First-principles data

- extra Mn atom in fluorosilicate glass (SiOF) with 7% F, charge state +1, averaged over cells: r²SCAN (remark: the glass is a bond-switching model) q_Bader(Mn) at the starting point of migration 0.97 e, net spin moment at the initial site of the migration path 6 μB, minimum Mn–neighbour separation at the beginning of the migration path 2.30 Å, elastic strain energy of the glass network at the start of migration 0.42 eV
- GeSe with an amorphous structure, reaction Ge-Se + H2O → Ge-OH + H-Se of one molecule with one Ge-Se bond, transition state for one 2.52 Å Ge–Se bond chosen for a low TS energy, attacked Ge bonded to 3 Se, leaving Se bonded to 2 Ge with a bond angle of 89°: r2SCAN+rVV10 (remark: a learned potential made the glass; the attacked bond doesn't fully break; a higher saddle may lie on the way) Bader charge on the attacked Ge atom 0.96 e, Bader effective charge of the departing Se atom -0.37 e, partial charge (Bader) on the molecule's O -1.26 e, Bader effective charge of the H atom that undergoes transfer 0.20 e
- alpha-Al2O3, complex formed by a N-for-O substitution and a Mg-for-Al substitution, lowest formation energy configuration for each q: r²SCAN (remark: the supercell may bias an open shell's anisotropy; not checked against measurements) lowest principal value of the force dipole tensor at defect charge q = +1, Fermi level at the top of the valence band (positive when it dilates the crystal) 5.7 eV, second-largest principal value of the elastic dipole tensor P_ij at q = +1 with the Fermi level at the valence band edge (positive sign for expansion) 13.6 eV, largest principal value of the elastic dipole tensor in charge state +1 with the Fermi level at the VBM (positive for lattice expansion) 21.3 eV
- MFM capacitor at V = 0 (film: Pca21 Hf0.5Zr0.5O2 (001), both electrodes: TaN (111) with Ta termination), 8 cation planes thick, ordered alloy, rock-salt TaN strained to fit the film, abrupt single-domain model, polarization counted from cubic fluorite, with 1/2 O added for each outermost cation at its top interface: LDA on r2SCAN+rVV10 geometries (remark: not checked against measurements; an electrode reconstructed; such voltages were far off in lab checks, mostly with the wrong sign) built-in bias from the top-minus-bottom electron barrier difference at zero electric displacement -0.39 V
- TiB2 (space group #191), AlB2-type, uniaxial tension along [10-10], other stress components relaxed: r²SCAN spacing of the B-B neighbours stretched most by the load at 0% strain in tension 1.746 Å, spacing of the B-B neighbours stretched most by the load at 1% strain in tension 1.762 Å, spacing of the B-B neighbours stretched most by the load at 2.5% strain in tension 1.786 Å, spacing of the B-B neighbours stretched most by the load at 5% strain in tension 1.830 Å, spacing of the B-B neighbours stretched most by the load at 7.5% strain in tension 1.890 Å, spacing of the B-B neighbours stretched most by the load at 10% strain in tension 1.955 Å
- the gas-phase dissociative ionization e⁻ + SbPhCl2 → SbPhCl⁺ + Cl + 2 e⁻: CCSD(T)//ωB97X-D3(BJ) (remark: not checked against measurements) thermochemical threshold E_th(0 K) 10.77 eV
- AlN, Au-for-Al substitution, net magnetization 2 μB (q = 0), 1 μB (q = -1): HISS (remark: this method missed its lab check) (0/-) defect level above the top of the valence band 2.36 eV, (0/-) defect level below the bottom of the conduction band 4.26 eV
- O diffusion along the coincidence interface of Mo(110) with TiN(001), domain-matched at 12:10 surface unit cells, 26.2° twist, TiN carrying strains of -1.9% and -4.1%: GGA-PBEsol (remark: the same calculation in r2SCAN missed its lab check; an idealized interface) E_seg relative to the most stable bulk Mo site (negative = bound) -2.65 eV
- HfF4(100), ligand transfer F* + SiCl2(CH3)2 → Cl* + SiFCl(CH3)2, which hands Cl to a top Hf atom (originally bonded to 6 F), 1.52 nm² cell: r2SCAN+rVV10 (remark: this method missed its lab check on barriers; a more strongly bound state lies off this path) overall barrier including desorption (largest rise from any state to a later one) 1.01 eV
- C (space group #227), complex formed by N at a substitutional site and Mg at a substitutional site, lowest formation energy configuration for each q: r²SCAN ΔV_rel (q = -1, E_F = E_V) 10.3 Å3, defect relaxation volume in charge state -1 at E_F = E_CBM 9.5 Å3, change in formation energy per unit tensile biaxial strain in the (001) plane for charge state -1 with the Fermi level at the valence band maximum -518 meV/%, strain derivative of the defect formation energy for uniaxial stress along [110] (tensile strain positive), charge state -1, E_F at the VBM, minimum over defect orientations -259 meV/%, upper limit over orientations of the formation energy vs. tensile strain slope, uniaxial stress along [110], charge -1, Fermi energy at the valence band edge -252 meV/%
- RhH(PF3)4(ads) → Rh(PF3)4(ads) + H(ads) on Rh(111) at a NH precoverage of 5.7 nm⁻², supercell area of 1.57 nm²: harmonic transition-state theory on optB88-vdW//rev-vdW-DF2 (remark: the same calculation in rev-vdW-DF2 missed its lab check on clean surfaces' barriers; an adsorbed state may be short-lived; may be too fast, as any rise to the separated fragments isn't counted) decadic logarithm of the forward rate coefficient in s⁻¹ at 200 °C 12.2, decadic logarithm of the forward rate coefficient in s⁻¹ at 300 °C 12.4, decadic logarithm of the forward rate coefficient in s⁻¹ at 400 °C 12.5
- non-crystalline In–Ga–Zn oxide with [In]:[Ga]:[Zn] = 2:3:1, In atom (bonded to 5 O; 3.65 Å from the defect) at interstitial H (charge +1; as a hydroxyl; nearest metals Ga at 2.5 Å, In at 2.7 Å, In at 2.9 Å, Zn at 3.1 Å and Ga at 3.1 Å): r²SCAN (remark: not checked against measurements; a learned potential made the glass; without the cell's charged background, about 0.2 eV higher per unit of positive charge; with the core hole its sign may differ) ΔE_B(In 1s, initial state) with respect to the pristine-film In average 0.01 eV, initial-state chemical shift of the In 1s XPS binding energy from the same atom's defect-free value 0.08 eV
- non-crystalline In–Ga–Zn oxide with [In]:[Ga]:[Zn] = 3:1:1, H atom (neighbours Ga at 1.58 Å (which has 3 O), In at 2.23 Å (4 O); nearest O at 2.29 and 2.47 Å) at an O vacancy with one H 3.0 Å away (charge 0; as H on metal; the missing O was bonded to 2 In, 1 Ga and 1 Zn; the metals nearest to the vacant site are In at 2.0 Å, In at 2.1 Å, In at 2.5 Å, Zn at 2.6 Å and Ga at 3.2 Å): LAK on r2SCAN geometries (remark: not checked against measurements; a learned potential made the glass; this form is never the stable one in HSE06) isotropic hyperfine coupling a_iso(¹H) 45.3 MHz, weakest principal hyperfine coupling to the hydrogen-1 nucleus 43.6 MHz, ¹H hyperfine interaction along the principal axis of second-strongest coupling 45.2 MHz, ¹H hyperfine interaction along the principal axis of strongest coupling 47.2 MHz
- α-cristobalite SiO2(101) with 4.9 single silanols per nm², band of the antisymmetric Hf-Cl stretch of Cl bonded to Hf (one mode per cell) at the reacting site before the step O-HfCl3* + MeOH → O-HfCl2(OMe)* + HCl (earlier: HfCl4 binds at O-H and loses Cl as HCl), 1.6 nm² cell: GGA-PBEsol (remark: not checked against measurements; less sure, as it couples to atoms that were held) absolute IR intensity A per cell (E-field perpendicular to the surface) 5.2 km/mol
- unmodified (-111) face of monoclinic-phase HfO2, ligand transfer O* + COCl2 → O-COCl* + Cl*, which hands Cl to a top Hf atom (originally bonded to 6 O), 1.31 nm² supercell: r2SCAN+rVV10 (remark: not checked against measurements; a lower path may exist; the saddle may be that of another motion) activation barrier relative to the adsorbed state 0.17 eV, E_TS − E_separated reactants -0.76 eV, reverse activation barrier, E_a,rev 2.22 eV, E_a,overall (largest rise from any state to a later one) 0.17 eV
- Sr5Ti4O13:Sn (Ruddlesden-Popper structure, 1 Sn in place of Ti per 2 f.u.), stress-free, space group C2, the ideal Ruddlesden-Popper cell's axes a ≤ b, single domain at 0 K and fixed strain: DFT-LDA (remark: the same calculation in r2SCAN+rVV10 missed its lab check; functionals disagree on whether it's polar; its symmetry isn't settled) smallest eigenvalue of the static dielectric tensor 42.8, principal static dielectric constant ε_2 (ε_1 ≤ ε_2 ≤ ε_3) 167, static relative permittivity ε_r (maximum principal value) 171